DFT results

KCo2O4 [P21/m, monoclinic] by DFT-r2SCAN -> magnetization M 0.1 Bohr magnetons per atom
Ti2SeS3 [P3m1] by DFT-HSE06 -> calculated band-gap energy 0.0 eV